Ta3W2Mo3 (010) surface [No. 71], film thickness 6.7 Å | HSE (remark: doubtful: it includes the strain energy of another functional's geometry) | surface energy σ 3.39 J m⁻²
ZrBr2I2 [No. 2], neutral Br vacancy defect, simulation box of 30 atoms | PBE0 | calculated highest occupied to lowest unoccupied eigenvalue gap 2.147 eV | net spin magnetization integrated over the cell 1 μB | maximum site-projected spin moment 0.394 μB
HfNiSi2 [No. 129] | r2SCAN+rVV10 | formation enthalpy -0.64 eV atom⁻¹
ZrSn3S7Se [No. 1], neutral Se interstitial, 24-atom supercell, elemental reference states | HSE06+D3(BJ) (remark: doubtful: it includes the strain energy of another functional's geometry) | defect formation energy 0.69 eV
Sc2Ag6As4O15N [No. 8] | optPBE-vdW | maximum site-projected spin moment 0.522 μB
YAu2In (11-20) surface [No. 194], film thickness 9.4 Å | r2SCAN+SOC | mean density of states in a window of roughly ±0.2 eV centred on E_F 0.568 states/eV per atom
Cu2ZnGeTe4 [No. 121], Pt atom occupying a Ge lattice site, 1/4 substitution | HSE (remark: doubtful) | substitution energy 1.04 eV
Sc6MnGa5 [Immm], Zr substituting for Sc (next to 6 Ga, 2 Mn and 6 Sc), 1 in 12 | GGA-PBEsol (remark: doubtful: it relaxed to a cell whose proportions differ from the given one's by over 8%) | mean density of states in a window of roughly ±0.4 eV centred on E_F 0.420 states/eV per atom
ScAl2Si2 (0001) surface [No. 164], film thickness 12.3 Å | HSE (remark: doubtful) | mean density of states in a window of roughly ±0.2 eV centred on E_F 0.357 states/eV per atom
Ti6TlSnC2 [No. 225] | r²SCAN | transverse sound velocity v_t of the polycrystalline aggregate 3.269 km s⁻¹ | θ_D from the mean sound velocity 438.9 K
CrPdAs [Pnma], (001) surface, 7.5 Å film | GGA-PBEsol (remark: doubtful: the result may have an error that comes from the set-up or the analysis) | maximum site-projected spin moment 3.126 μB
Cr3N2, (0001)-oriented film, ca. 7 Å thick, outermost nitrogen exchanged for oxygen | r²SCAN | work function Φ 5.15 eV
In5AlP3Sb3 [Cm], neutral P-on-In antisite (site 3 of 5), 36-atom cell | HSE | calculated largest eigenvalue gap in the neighborhood of the Fermi level 0.554 eV | calculated highest occupied to lowest unoccupied eigenvalue gap 0.554 eV
InGaBi2 [C2/m] | SevenNet-0 (machine-learned potential) | softest optical mode frequency at q = 0 (negative if unstable) 19.99 cm-1
ordered Hf0.75Zr0.25O2 [No. 6] | r2SCANh | strong-absorption edge at α = 10 × 10⁴ cm⁻¹ 6.229 eV | spectral reflectance at 589 nm 14.98 % | refractive index at a wavelength of 589 nm 2.263 | optical constant k at λ = 589 nm 0.000 | refractive index at a wavelength of 193 nm 3.031 | optical constant k at λ = 193 nm 0.222
HfIn2, (010)-oriented film, ca. 14 Å thick, outermost indium exchanged for tin | optB86b-vdW (remark: doubtful) | work function Φ 4.06 eV
NbVMo2 [No. 225], neutral antisite vanadium on the Nb sublattice, 32-atom supercell, elemental reference states | GGA-PBEsol | defect formation energy 0.01 eV
SrHfO3 [Cmcm], Er substituting for Sr (8-fold site), 1 in 8 | MACE-MPA-0+D3(BJ) (machine-learned potential) (remark: doubtful: the cell's symmetry or starting geometry may have kept it from a lower structure) | substitution energy 0.18 eV
Fe10CoNi [No. 2] | SevenNet-0 (machine-learned potential) | G_VRH 47.87 GPa | Hill Young's modulus E_H 128.1 GPa | highest phonon frequency at q = 0 for the cell used in the calculation 278.4 cm-1 | mixing energy relative to Fe5Co and Fe5Ni in the C2/m structure -0.834 meV atom⁻¹ | VRH Poisson's ratio 0.338 | polycrystalline longitudinal elastic wave velocity v_l 4.925 km s⁻¹
CaCo2BP [I4mm], Pd substituting for Co, 1 in 10 | r2SCAN+rVV10 | mean density of states in a window of roughly ±0.4 eV centred on E_F 0.397 states/eV per atom
Ag4CuZn5 (110) surface [No. 123], film thickness 6.3 Å | PET-MAD-S 1.6 (machine-learned potential) | surface energy σ 1.05 J m⁻²
HfGeO4 [I41/amd], (110) surface, 11.8 Å film | r²SCAN | electron affinity 3.95 eV
Zr3Te2 [No. 139], neutral Te vacancy defect, 25-atom cell, Zr-rich growth conditions | LDA (remark: doubtful: it includes the strain energy of another functional's geometry) | defect formation energy 1.69 eV
SrRh2Ga2 [No. 129] | GGA-PBEsol | mean density of states in a window of roughly ±0.2 eV centred on E_F 0.424 states/eV per atom | G_VRH 35.03 GPa | Hill Young's modulus E_H 94.84 GPa | elastic constant C11 161.3 GPa | elastic constant C12 68.01 GPa | elastic constant C13 91.51 GPa